Simulation summary

compound, space group, theory, remark, net magnetic moment [μB per atom]
BaCaZr2O6, R3, DFT (r2SCAN), -, 0.0
SmPd3Al9, "R32, no. 155", DFT (PBEsol), 4f moments left out, 0.0
Y3B2, "Cmmm, no. 65", DFT (r2SCAN), the magnetic order is undecided, 0.1
HgZnAs4, F222, r2SCAN+rVV10, -, 0.0
VPd2Au, "I4/mmm, no. 139", DFT (LDA), -, 0.0
MnS, "P6_3/mmc, no. 194", r2SCAN+rVV10, -, 0.0
GeSi2Te3, R3m, optB86b-vdW, -, 0.0
TaFe3, R-3m, DFT (r2SCAN), -, 1.4
ZrNbMn4, "R3m, no. 160", r2SCAN+rVV10, -, 0.8
Tl2Sb2SeS3, "P-1, no. 2", DFT (r2SCAN), -, 0.0
Sc5Ge2, "Ibam, no. 72", DFT (r2SCAN), -, 0.4
YBe[BO3(OH)](OH), "P2_1, no. 4", r2SCAN+rVV10, -, 0.0